| Crystal | Symmetry | Case | Method | Remark | Result |
|---|---|---|---|---|---|
| diamond cubic Si | Fd-3m | interstitial Ca, net spin 0 μB at charge +2 and 1 μB at charge +1 | DD-r2SCAN | such values missed their lab check | lattice relaxation energy in charge state +2, starting from the relaxed structure of charge state +1 0.03 eV; S_HR in charge state +2, from the geometry of charge state +1 0.85; effective mode energy in charge state +2, one-dimensional +2/+1 configuration coordinate 31 meV; lattice relaxation energy in charge state +1, starting from the relaxed structure of charge state +2 0.02 eV; S_HR in charge state +1, from the geometry of charge state +2 0.77; effective mode energy in charge state +1, one-dimensional +2/+1 configuration coordinate 29 meV |
| In4AsP3 | #215 | Sn replacing P, alloy with ordered site occupancies | r2SCAN+rVV10 with HSE06 band edges | unreliable, as a larger cell changes the relaxation energy greatly; this method missed its lab check on levels | Franck–Condon shift for electron capture at charge 0 0.23 eV; ⟨ħω⟩ (e⁻ capture, initial q = 0) 20 meV |
| ferroelectric orthorhombic HfO2 | - | Y replacing Hf, M_tot = 1 μ_B at q = 0, M_tot = 0 μ_B at q = -1 | HSE06 | the same atoms are lower as another defect; from an extrapolated curve; such values missed their lab check | lattice relaxation energy in charge state 0, starting from the relaxed structure of charge state -1 0.98 eV; S_HR in charge state 0, from the geometry of charge state -1 30 |
| α-quartz SiO2 | #154 | Fe replacing Si, M_tot = 5 μ_B at q = -1, M_tot = 4 μ_B at q = -2 | HISS | such values missed their lab check | lattice relaxation energy in charge state -1, starting from the relaxed structure of charge state -2 1.29 eV; S_HR in charge state -1, from the geometry of charge state -2 26; effective mode energy in charge state -1, one-dimensional -1/-2 configuration coordinate 41 meV; lattice relaxation energy in charge state -2, starting from the relaxed structure of charge state -1 1.23 eV; S_HR in charge state -2, from the geometry of charge state -1 27; effective mode energy in charge state -2, one-dimensional -1/-2 configuration coordinate 37 meV |
| InGaZnO4 | #10 | Se replacing O, with an ordered cation distribution, O site with local environment 1 Ga + 3 In, mean neighbour distance 2.15 Å, net spin moment 1 μB when the charge is +3 and 0 μB when it is +2, in a metastable geometry when it is +2 | HISS | it has rearranged away from the named sites; one charge is never the lowest (negative U); an unsure charge correction; such values missed their lab check | lattice relaxation energy in charge state +3, starting from the relaxed structure of charge state +2 1.08 eV; lattice relaxation energy in charge state +2, starting from the relaxed structure of charge state +3 1.94 eV |
| bixbyite In2O3 | Ia-3 | vacancy of In, on the In site with 6 O neighbours at a mean 2.19 Å, net spin 2 μB at charge +1 and 1 μB at charge 0 | HISS | the same atoms are lower as another defect; such values missed their lab check | lattice relaxation energy in charge state +1, starting from the relaxed structure of charge state 0 1.20 eV; S_HR in charge state +1, from the geometry of charge state 0 37; effective mode energy in charge state +1, one-dimensional +1/0 configuration coordinate 28 meV; lattice relaxation energy in charge state 0, starting from the relaxed structure of charge state +1 1.27 eV; S_HR in charge state 0, from the geometry of charge state +1 36; effective mode energy in charge state 0, one-dimensional +1/0 configuration coordinate 32 meV |
| 4H-SiC | P63mc | S on Si's site, on the quasi-cubic site of Si, net spin 0 μB at charge +2 and 1 μB at charge +1 | r2SCAN | the same atoms are lower as another defect; from an extrapolated curve; such values missed their lab check | lattice relaxation energy in charge state +1, starting from the relaxed structure of charge state +2 0.99 eV; S_HR in charge state +1, from the geometry of charge state +2 20 |
| B4 ZnO | - | Mn replacing Zn, M_tot = 3 μ_B at q = +2, M_tot = 4 μ_B at q = +1 | HSE06 | from an extrapolated curve; such values missed their lab check | lattice relaxation energy in charge state +2, starting from the relaxed structure of charge state +1 0.97 eV; S_HR in charge state +2, from the geometry of charge state +1 19 |
| zinc-blende InP | F-43m | Au on In's site, net spin 2 μB at charge 0 and 1 μB at charge -1 | HISS | the spin is unsure; such values missed their lab check | lattice relaxation energy in charge state 0, starting from the relaxed structure of charge state -1 0.17 eV; S_HR in charge state 0, from the geometry of charge state -1 13; effective mode energy in charge state 0, one-dimensional 0/-1 configuration coordinate 11 meV; lattice relaxation energy in charge state -1, starting from the relaxed structure of charge state 0 0.17 eV; S_HR in charge state -1, from the geometry of charge state 0 13; effective mode energy in charge state -1, one-dimensional 0/-1 configuration coordinate 12 meV |
| beta-Si3N4 | P63/m | Re on Si's site, net spin 0 μB at charge -1 and 1 μB at charge -2, in a metastable form at charge -1 | HSE06 | one charge is never the lowest (negative U); such values missed their lab check | lattice relaxation energy in charge state -1, starting from the relaxed structure of charge state -2 0.87 eV; S_HR in charge state -1, from the geometry of charge state -2 21; effective mode energy in charge state -1, one-dimensional -1/-2 configuration coordinate 34 meV; lattice relaxation energy in charge state -2, starting from the relaxed structure of charge state -1 0.83 eV; S_HR in charge state -2, from the geometry of charge state -1 21; effective mode energy in charge state -2, one-dimensional -1/-2 configuration coordinate 32 meV |
| beta-Ga2O3 | - | native Ga interstitial, M_tot = 0 μ_B at q = +3, M_tot = 1 μ_B at q = +2 | HISS | one charge is never the lowest (negative U); from an extrapolated curve; such values missed their lab check | lattice relaxation energy in charge state +2, starting from the relaxed structure of charge state +3 1.58 eV; S_HR in charge state +2, from the geometry of charge state +3 37 |
| wurtzite GaN | - | Ga-site vacancy, M_tot = 1 μ_B at q = -2, M_tot = 0 μ_B at q = -3 | HISS | such values missed their lab check | lattice relaxation energy in charge state -2, starting from the relaxed structure of charge state -3 0.70 eV; S_HR in charge state -2, from the geometry of charge state -3 16; effective mode energy in charge state -2, one-dimensional -2/-3 configuration coordinate 40 meV; lattice relaxation energy in charge state -3, starting from the relaxed structure of charge state -2 0.74 eV; S_HR in charge state -3, from the geometry of charge state -2 15; effective mode energy in charge state -3, one-dimensional -2/-3 configuration coordinate 43 meV |